Si-site Zr at the coincidence heterointerface of CoSi2(111) (Si termination) with TaN(0001) (WC prototype, Ta termination), optimal segregation site, A = 0.86 nm² per solute, coincidence lattice of 7:12 surface meshes, azimuthal rotation 10.9°, TaN strained by -2.2% and -2.2% by DFT-r2SCAN (remark: an idealized interface, with no sites tried inside the TaN) => minimum Zr-Co distance from the solute 2.42 Å, minimum Zr-Si distance from the solute 2.67 Å, QTAIM charge of the Zr solute 1.56 e, Hirshfeld-partitioned magnetic moment of solute Zr 0.00 μ_B, V_Vor(Zr solute) 16.2 Å³
SiF2CH3(ads) → CH3(ads) + SiF2(ads) on Mo/Si-terminated t-MoSi2(110) by RPBE//rev-vdW-DF2 => intrinsic activation energy of the surface step, from the adsorbed reactant 1.05 eV
pristine (001) facet of monoclinic-phase ZrO2, ordered monolayer of the alcohol C8H18O (R-OH → RO* + H*, R = octyl, H* on a surface anion), molecular coverage 2.48 nm⁻², 2 per periodic cell by rev-vdW-DF2 (remark: this kind of calculation missed its lab check; such tilts were far too large) => mean chain tilt from the substrate normal 64.5 degrees
amorphous In-Ga oxide (In:Ga = 2:1), O atom (bonded to 2 In and 1 Ga; 3.40 Å from the defect) at interstitial H (charge -1; as H on metal; nearest metals In at 1.8 Å, In at 2.0 Å, Ga at 2.4 Å, Ga at 3.3 Å and Ga at 3.6 Å) by DFT-r2SCAN (remark: not checked against measurements; a learned potential made the glass; usually not the lowest form at this charge; without the cell's charged background, about 0.2 eV higher per unit of positive charge; with the core hole its sign may differ) => initial-state ΔBE(O 1s) vs. the O mean in the defect-free film 0.29 eV, O 1s binding energy shift in the initial-state approximation, relative to the same atom without the defect 0.34 eV
atomically adsorbed iodine on CH3-covered TaSi2(10-12) (Si-terminated, initial CH3 coverage 7.9/nm²), cell cross-section 1.53 nm^2 by optB88-vdW//rev-vdW-DF2 (remark: the same calculation in rev-vdW-DF2 missed its lab check on clean surfaces; the surface itself rearranges; an adsorbed state may be short-lived; the layer has a lower arrangement that the search missed) => adsorption energy E_ads (negative = bound) -2.37 eV, ΔE_ads relative to the clean surface (positive = weaker adsorption) 0.38 eV
amorphous InGaZnO4 with 6.9 OH/nm², band of the wag of SiH2 bonded to two O (mixed with the antisymmetric Si-O stretch of O bonded to Ga and Si; one mode per cell) at the reacting site after the step O-H* + O-SiH2(NHtBu)* → (O)2SiH2* + tBuNH2 (earlier: SiH2(NHtBu)2 binds at O-H and loses NHtBu as tBuNH2), supercell cross-section 1.2 nm² by r²SCAN+rVV10 (remark: such values missed their lab check in r2SCAN+rVV10; one small patch, and a learned potential made the glass; the product may have lower forms) => vibrational frequency in the harmonic approximation 938 1/cm
single adatom of Ti on a one-layer-thick MoTe2 sheet by r²SCAN+rVV10 => distance to the closest Te atom at the energetically most favorable site 2.71 Å, elevation above the unadsorbed surface's outermost atom at the energetically lowest site 1.68 Å, net Bader charge at the lowest-energy adsorption site 0.88 e, absolute value of the Hirshfeld-projected spin moment on the adatom, most stable site 2.39 μ_B
amorphous HfO2 with 6.7 OH per nm², surface O atom (bonded to Hf, and to W of the adsorbate; 0.1 Å above the adsorbate-free surface's top heavy atom) beside reacted WCl6 (split into Cl5W (on Hf and O) and Cl (on Hf)), coverage 0.84 per nm² by r²SCAN ΔSCF on r²SCAN+rVV10 geometries (remark: its lab check passed, but had no case like this; one small patch, and a learned potential made the glass; other products may be lower; less sure, as electrons probably drifted into a level that the hole pulls down) => O 1s core-level binding energy (CLBE, from the surface's pre-adsorption vacuum level, aligned to one measured peak) 536.31 eV, ΔBE(O 1s) vs. the substrate peak 1.96 eV, O 1s XPS shift due to final-state effects, measured from the substrate's own peak -0.41 eV
zinc-blende InP (F-43m), Ga on P's site, charge -1, spin 1/2, about C1 symmetry by r²SCAN on HSE06 geometries => sum of Ga atomic spin populations 0.29 electrons, sum of In atomic spin populations 0.32 electrons, sum of P atomic spin populations 0.39 electrons
hexagonal La2O3 (P-3m1, #164), nearest-neighbor H(i)–Si(La) pair, charge 0, atom: O with 5 La at 2.40 to 2.83 Å, 3.7 Å from the defect by HSE06 ΔSCF on r²SCAN geometries (remark: such values missed their lab check) => O 1s core-level shift relative to the same site in the perfect crystal -0.30 eV, O 1s BE shift referenced to the mean over O sites in the pristine host -0.56 eV
SiH2I2(a) → SiHI2(a) + H(a) on Ti5Si3(0001)-Si/Ti by optB88-vdW//rev-vdW-DF2 (remark: the same calculation in rev-vdW-DF2 missed its lab check; the program warned about an electronic state; an adsorbate has partly split; the barrier may be too low, as DFT didn't follow the whole path; it probably has a faster way to split) => intrinsic activation energy of the surface step, from the adsorbed reactant 0.45 eV
amorphous In-Ga-Zn oxide (In:Ga:Zn = 1:4:1), Ga atom (bonded to 4 O; 3.13 Å from the defect) at interstitial H (charge -1; as H on metal; nearest metals Ga at 1.7 Å, Zn at 1.9 Å, Zn at 2.6 Å, Ga at 3.1 Å and Ga at 3.3 Å) by HSE06 on r²SCAN geometries (remark: such values missed their lab check; a learned potential made the glass; usually not the lowest form at this charge) => C_Q (e²qQ/h) of ⁷¹Ga -15.7 MHz
single Nb adatom at a densely packed step edge of Pt(100) by r²SCAN+rVV10 (remark: the adatom is metastable, as it's lower once it enters or rearranges the surface) => E(step foot) − E(terrace) -0.426 eV
layered La-doped Pca2₁ HfO2, La on 6.25% of cation sites filling adjacent cation planes ⊥ b in turn, with compensating vacancies on 1.56% of O sites, supercell of Hf30La2O63, σij = 0 for all components by DFT-r2SCAN => tr(ε^S)/3 (static, relative) 23.3, low-frequency dielectric constant along [100], the long axis, at constant strain 20.6, κ along b (static, fixed strain) 24.8, static dielectric tensor component ε33 at fixed strain, with 3 along the polar axis c 24.6
intact Al–Sn bond near the interface of amorphous Al2O3 on a SnO(001) substrate, 0.7 Å into the SnO from interface 1, total charge +1, reaction: Al-H-Sn → Al-Sn + H on a nearby anion by r²SCAN+rVV10 + harmonic transition-state theory (remark: one path at one site in one model; only H's modes are counted; no tunnelling; not checked against measurements) => deuterium kinetic isotope effect (kH/kD) on the forward rate constant at 125 °C 2.2, deuterium kinetic isotope effect (kH/kD) on the forward rate constant at 400 °C 1.7, hydrogen/deuterium rate ratio of the back reaction at 125 °C 4.6, hydrogen/deuterium rate ratio of the back reaction at 400 °C 2.6
unsupported (110) slab of rutile TiO2 (space group P42/mnm) containing 6 cation layers, 2×1 cell, bare faces, 2 neodymium in place of titanium and 1 oxygen vacancy per 38 Å² cell, dopants in the first cation layer from the surface by r²SCAN+rVV10 (remark: this method missed its lab check) => Nd segregation energy relative to the central layer of the film, negative for favorable segregation -0.395 eV per Nd